Fe₂Mn [No. 139]
functional: DFT-PBEsol
remark: doubtful
formation energy: 0.01 eV per atom

Cu₂S₄SnZn [No. 121], neutral Zn on the Cu site (Zn_Cu), supercell of 32 atoms
functional: PBEsol+D3(BJ)
calculated widest gap near the Fermi level: 0.233 eV
calculated gap between filled and empty levels: 0.000 eV

AlAsGaN [No. 156], (112̄0)-oriented surface, film 5.3 angstroms in thickness
functional: DFT-PBEsol
surface energy: 0.47 J/m²

Cs₂I₆Zr [No. 225], Ba substitutional on Cs (Ba_Cs), doped with 25% barium
functional: hybrid DFT (HSE06)
calculated widest gap near the Fermi level: 2.134 eV
calculated gap between filled and empty levels: 0.204 eV
net spin moment of the cell: 1 μB
largest spin moment on one atom: 0.591 μB

Mg₃Sn [No. 221]
functional: DFT (LDA)
remark: doubtful: it includes the strain energy of another functional's geometry
formation energy: -0.16 eV per atom

C40 CrSi2 [P6222], Re substituting for Cr, 1 in 9
functional: DFT (r2SCAN)
net spin moment of the cell: 1.002 μB
largest spin moment on one atom: 0.563 μB

Mo₂N₃Ta [No. 25]
functional: MACE-MPA-0 (machine-learned potential)
bulk modulus: 408 GPa

NbSi₄Ti [No. 22], (110)-oriented surface, film 8.3 angstroms in thickness
functional: DFT-PBE
density of states within about 0.2 eV of the Fermi level: 0.478 states/eV per atom

KMgSb [P63mc], (10-10) surface, 8.3 Å film
functional: DFT (r2SCAN)
remark: doubtful: it includes the strain energy of another functional's geometry
surface energy: 0.39 J/m²

diamond cubic Si [Fd-3m], (001) surface, 5.4 Å film, hydrogen-capped
functional: DFT-PBEsol
surface energy relative to the bulk and H2 molecules: 0.487 J/m²

GaP [No. 166], neutral Ga on the P site (Ga_P), biaxially strained by +0.75% in the (0001) plane, supercell of 28 atoms, gallium-rich
functional: PET-OMAD-S (machine-learned potential)
formation energy: 0.93 eV

ordered PbS₀.₅Te₀.₅ [No. 12]
functional: DFT-PBEsol
volume: 29.4 Å³ per atom